According to r2SCAN+U+rVV10, monoclinic Fe<sub>2</sub>TcBr<sub>8</sub> (C2/m, monoclinic) has a spacing between the uppermost valence band and the next one of like spin of 0.10 eV.